Simulation summary

* CH2CNC/Ru(0001): rev-vdW-DF2 minimum bond length from adsorbed-species carbon to surface ruthenium 2.00 Å, minimum bond length from adsorbed-species nitrogen to surface ruthenium 2.17 Å, d$_{max}$(C-N) within the adsorbate 1.41 Å, C–C bond distance in the adsorbate 1.45 Å, d$_{max}$(C-H) within the adsorbate 1.10 Å
* Ge-doped GaN (P63mc, 6.25% of N sites substituted, 2.7×10²¹ cm⁻³), periodic array of neutral dopants, at the undoped r2SCAN lattice, no spin-orbit coupling: TASK on r²SCAN geometries (remark: not checked against measurements; the valence band edge is ill-defined) calculated mean energy of the third-lowest minority-spin impurity band in the gap (above the valence band edge) 1.77 eV, calculated bottom of the third-lowest minority-spin impurity band in the gap (above the valence band edge) 0.97 eV, calculated top of the third-lowest minority-spin impurity band in the gap (above the valence band edge) 2.39 eV, filling of the third-lowest minority-spin impurity band in the gap 39 %, share on Ge of the third-lowest minority-spin impurity band in the gap 34 %, share on Ge's neighbors of the third-lowest minority-spin impurity band in the gap 29 %
* near-interfacial V_O defect with one Cl atom added, a-Al$_2$O$_3$ on a-InGa$_3$Zn$_2$O$_8$, 0.3 Å into the amorphous InGa3Zn2O8 from interface 1: HISS (remark: one site in one model; includes a wider rearrangement of the stack; a lower structure may be missing; not checked against measurements) chlorine binding energy (positive when bound, relative to the free atom) for E$_F$ at the top of the valence band of amorphous InGa$_3$Zn$_2$O$_8$ -1.11 eV, E$_b$(Cl) at E$_F$ = midgap of a-InGa$_3$Zn$_2$O$_8$ (vs. free Cl atom, E$_b$ > 0 means bound) 0.79 eV
* Si vacancy with added 2 H near the interface of HfO2/SiO2 on Si0.75Ge0.25(001) strained to Si, 3.1 Å into the Si0.75Ge0.25 from interface 1, the upper (001) face of Si0.75Ge0.25 against SiO2: r²SCAN (remark: one site in one model; the same calculation in HSE06 missed its lab check) (0/-1) charge transition level above the VBM of Si$_{0.75}$Ge$_{0.25}$ 0.54 eV
* COH/NiSi$_2$(111) (Si-terminated): r²SCAN+rVV10//rev-vdW-DF2 (remark: the same calculation in rev-vdW-DF2 missed its lab check) formation energy (gas-phase references: CH$_4$, H$_2$O, H$_2$) 3.21 eV
* gaseous WBr4⁺, doublet, cation of: tungsten tetrabromide: ωB97X-D3(BJ) ZPVE 0.103 eV, smallest harmonic wavenumber 41 1/cm, highest harmonic vibrational frequency 346 1/cm
* gas-phase reaction cyclo[CH(SiH3)CHCHCHCH] → cyclo[C(SiH3)CHCHCHCH] + H: a collision-limit estimate on ωB97M-V//PBE0-D3(BJ) with Lindemann falloff (remark: not checked against measurements) decadic logarithm of the maximum rate coefficient in s⁻¹ at 300 °C in 100 Pa of N$_2$ -14.5
* gas-phase reaction ZrCl3(OEt) → ZrCl3(OH) + C2H4: PBE0-D3(BJ) (remark: not checked against measurements) ΔH_298K for the reaction 87.0 kJ mol⁻¹, reaction entropy at 298 K and 1 bar 154 J/(mol K)
* TiN(111), with a full layer of O in the places of the next N, and H on one O in three versus amorphous SiO2 with 4.1 OH per nm², initial uptake of Hf(NO3)4 with no inhibitor, precursor at 10 Pa: transition-state theory on optB88-vdW//r²SCAN+rVV10 (no better than guessing on published processes) (remark: r2SCAN+rVV10 missed its lab check on sticking probabilities; first steps on ideal surfaces, not a film's selectivity; one patch of a glass that a learned potential made; the limits are for a further step that takes 1 s or no time; the slab has a lower form; this approach missed its lab check on selectivity; uptake on oxidised TiN is rough) lower limit of log10 of the uptake rate on oxidised TiN over that on SiO$_2$ at 150 °C 0.0, log10 of the oxidized-TiN/SiO$_2$ uptake rate ratio, upper limit, at 150 °C 1.5
* reaction Ni(iPr-amd)2* → Ni(CH3CH(CH3)NC(CH3)NC(CH3)CH3)(iPr-amd)* + H* on Al/Ni-terminated NiAl(110) precovered with 2.4 CH3 per nm², 1.64 nm² cell, iPr-amd: N,N'-diisopropylacetamidinate: rev-vdW-DF2 (remark: the surface itself rearranges) transition-state C–H bond length for the bond being broken 1.50 Å, magnitude of the imaginary frequency at the transition state in the rigid-slab approximation 545 1/cm, Bader charge on the adsorbate in the transition state (net) -1.05 e
* K single atom + V_S(top) + V_S(bottom), same column, in free-standing 1H-WS$_2$ monolayer, where it lands, in a periodic sheet of 79 atoms: HSE06+rVV10 on r²SCAN+rVV10 geometries energy of the highest occupied state referenced to the atom-side vacuum level -4.49 eV, absolute LUMO level on the vacuum scale, atom side -3.57 eV
* gaseous OsF2, name: osmium difluoride: ωB97M-V//ωB97X-D3(BJ) energy of the relaxed cation relative to the cation at the neutral geometry -0.09 eV, negative-ion energy change on relaxing from the neutral's geometry -0.03 eV
* clean AlN(10-10), band of the N-H stretch of weakly hydrogen-bonded NH2 bonded to Al and N (one mode per cell) at the reacting site after the step N2H4(g) → N2H3* + H* (at two bonded surface atoms (bare Al and bare N)), 1.2 nm² cell: r²SCAN+rVV10 (remark: the product may have lower forms) average interatomic distance in the bonds that stretch 1.033 Å, Cartesian spring constant between the bonded atoms along the internuclear axis 34.8 eV/Å², d$_{HB}$(H···N) 2.27 Å
* zinc-blende GaAs, C interstitial, with the pure elements as reservoirs: HSE (remark: a lower state may be missing; not checked against measurements) formation energy with the Fermi level at midgap 5.12 eV, most stable charge state with the Fermi level at midgap 0.00 e, defect formation energy of the +1 charge state for E$_F$ at the valence band edge 4.57 eV, defect formation energy of the 0 charge state for E$_F$ at the valence band edge 5.12 eV, defect formation energy of the -1 charge state for E$_F$ at the valence band edge 6.17 eV
* polar orthorhombic ZrO$_2$ with both Ge substitution (6.25% of cation sites) and uncompensated O-site vacancies (1.56% of O sites), stress-free, one quasi-random Zr30Ge2O63 cell: r²SCAN (remark: not checked against measurements) unit-cell parameter a 5.304 Å, b 5.060 Å, c-axis lattice constant 5.102 Å
* amorphous InGaO_x (In/Ga = 1/2), O atom (bonded to 3 Ga; 2.78 Å from the defect) at an O vacancy holding one H (charge +1; as H on metal; the missing O was bonded to 2 In and 2 Ga; nearest metals Ga at 1.8 Å, Ga at 2.2 Å, In at 2.3 Å, In at 2.7 Å and Ga at 3.5 Å): LAK on r²SCAN geometries (remark: such values missed their lab check; a learned potential made the glass; includes a lasting rearrangement of the glass; the sign means little, as η is near 1) ¹⁷O quadrupolar coupling constant C_Q 5.16 MHz
* InGaZnO$_4$ in a low-density amorphous state at 5.24 g/cm³, O atom (bonded to 1 In, 1 Ga and 1 Zn; 3.74 Å from the defect) (the higher in coupling of 2 such) at an O vacancy holding one H (charge +1; as H on metal; the missing O was bonded to 1 Ga and 2 Zn; nearest metals Ga at 1.9 Å, Zn at 2.1 Å, Zn at 2.2 Å, Zn at 3.0 Å and Ga at 3.0 Å): r²SCAN (remark: such values missed their lab check; a learned potential made the glass; includes a lasting rearrangement of the glass) ¹⁷O quadrupolar coupling constant C_Q 5.03 MHz, asymmetry η$_Q$ of the quadrupole coupling tensor 0.75
* amorphous indium gallium zinc oxide with an atomic ratio of In:Ga:Zn = 5:1:3, O atom (bonded to 2 In and 2 Zn; 3.63 Å from the defect) at interstitial H (charge -1; as H on metal; nearest metals In at 1.8 Å, In at 2.1 Å, Zn at 2.3 Å, In at 3.2 Å and In at 3.3 Å): r²SCAN (remark: not checked against measurements; a learned potential made the glass; usually not the lowest form at this charge; includes a lasting rearrangement of the glass; without the cell's charged background, about 0.2 eV higher per unit of positive charge; with the core hole its sign may differ) O 1s XPS binding energy shift (initial-state approximation) referenced to the mean of all O sites in the defect-free film 0.20 eV, change in the atom's initial-state O 1s binding energy on introducing the defect 0.01 eV
* SiH3Me adsorbed on bare Cu(111), coverage 1.14 per nm², intact: rev-vdW-DF2 min. d(Si–Cu), adsorbate Si to surface Cu 2.42 Å
* hydroxylated (-111) surface of monoclinic ZrO$_2$, with 4.5 bridging OH groups per nm², reaction Zr(NMe2)4 → Zr(NMe2)3* + NMe2* (with further changes of bonds; Zr(NMe2)4 = tetrakis(dimethylamido)zirconium), 1.33 nm² cell, gas at 10 Pa: transition-state theory on r²SCAN+rVV10 (remark: this method missed its lab check on sticking probabilities; a lower path may exist; includes a rearrangement of the surface; other bonds change too; with estimated vibrations) common logarithm of the net per-site reaction rate in s⁻¹ at 150 °C, competition from other reactions ignored -3.5, common logarithm of the net per-site reaction rate in s⁻¹ at 250 °C, competition from other reactions ignored -0.2, common logarithm of the net per-site reaction rate in s⁻¹ at 350 °C, competition from other reactions ignored 1.9, common logarithm of the net per-site reaction rate in s⁻¹ at 450 °C, competition from other reactions ignored 2.4
* HfO$_2$:Nd (Pca2₁, 6.25% cation-site substitution, 1.56% of O sites vacant for charge balance), stress-free, one quasi-random Hf30Nd2O63 cell, single domain, axis 1 the long one and 3 along the polarization as counted from fluorite: r²SCAN (remark: not checked against measurements) C44 90 GPa, C55 79 GPa, C66 117 GPa
* RuAl [Pm-3m], free-standing 1.9 nm thick (110) film, 9 atomic layers: PBEsol on rescaled r²SCAN geometries (remark: not checked against measurements) energy per atom relative to the bulk crystal at 0 K 0.221 eV atom⁻¹, excess energy normalized by the nominal surface area at 0 K 2.55 J/m2
* α-cristobalite SiO$_2$ (101) with silanol number α$_{OH}$ = 4.9 nm⁻² (single silanols), F atom (in ClF2; bonded to Cl; F-Cl 1.64 Å) of reacted ClF3 (split into ClF2HO (with OH from the slab, with no bond to the surface) and F (on Si)), coverage 0.61 per nm²: PBEsol ΔSCF on r²SCAN+rVV10 geometries (remark: its lab check passed, but had no case like this; other products may be lower; less sure, as electrons probably drifted into a level that the hole pulls down) F 1s core ionization energy (relative to the vacuum level of the surface with no adsorbate, calibrated using one experimental peak) 692.22 eV
* a-TiO$_2$ (4.1 OH/nm²) after the reaction O-H* + Ru(tmm)(CO)$_3$ → O-Ru(CO)$_3$(tmm·H)*, H2 adsorbed, 1.46 nm² cell: r²SCAN+rVV10 (remark: one patch of a glass that a learned potential made) Δμ per cell on adsorption (positive for positive end outward) -0.03 e Å, ZPE correction to the adsorption energy 0.09 eV, harmonic ΔS of adsorption at 250 °C and 1 bar -91 J/(mol K)
* single Ru atom adsorbed on Au(100): r²SCAN+rVV10 (remark: this method missed its lab check on metal adatoms; one such structure, met by chance) E$_{ads}$ relative to the isolated atom, incorporated or surface-restructured configuration -4.480 eV
* gas-phase dissociative ionization e⁻ + n-C5H12 → CH3CH2CH2CH2CH2 + H⁺ + 2 e⁻, parent molecule: pentane: CCSD(T)//ωB97X-D3(BJ) thermochemical threshold E$_{th}$(0 K) 17.90 eV
* amorphous InGaO_x (In/Ga = 1/1), O atom (bonded to 4 In at 2.12 to 2.42 Å), defect-free, quenched sample 4: r²SCAN with semicore states (remark: such values missed their lab check; a learned potential made the glass) ¹⁷O quadrupolar coupling constant C_Q 1.80 MHz
* AlBr$_3$/Al$_3$Ti(110) (Al-terminated): rev-vdW-DF2 minimum bond length from adsorbed-species aluminum to surface titanium 2.72 Å, d$_{min}$(Al_ads-Al_surf) 2.96 Å, minimum bond length from adsorbed-species bromine to surface aluminum 2.52 Å, d$_{max}$(Al-Br) within the adsorbate 2.56 Å
* epitaxial Au strained to the in-plane lattice of Pt(100), 2 monolayers: r²SCAN+rVV10 work function Φ 5.26 eV, minimum interatomic distance between the first monolayer and substrate Pt 2.88 Å, q$_{Bader}$ per atom (first layer) 0.05 e, absolute Hirshfeld spin moment per atom of the top layer 0.00 Bohr magnetons, d-band center of the topmost atomic layer (E$_F$ = 0) -3.57 eV
* wurtzite ZnO(0001) film sandwiched between Si-terminated CoSi$_2$(111) electrodes under short-circuit conditions, 8 cation planes thick, fluorite-type CoSi2 strained to fit the film, abrupt single-domain model: r²SCAN+rVV10 (remark: not checked against measurements; an electrode reconstructed) mid-film strain along the film normal, referenced to bulk with identical in-plane lattice constants 0.3 %
* amorphous Al2O3 with 7.2 F per nm², reaction F* + HfCl4 → Cl* + HfFCl3, 1.11 nm² cell: r²SCAN+rVV10 (remark: not checked against measurements; one patch of a glass that a learned potential made; other bonds change too; the slab has a lower form) reaction energy to the adsorbed products, relative to the separated reactants -1.62 eV, reaction energy from the separated reactants to the separated products 0.01 eV, byproduct desorption energy, E$_{des}$ 1.64 eV
* gas-phase dissociative electron attachment e⁻ + GaMe(vinyl) → Ga(vinyl) + CH3⁻: ωB97M-V//ωB97X-D3(BJ) (remark: not checked against measurements) thermochemical threshold E$_{th}$(0 K) 1.30 eV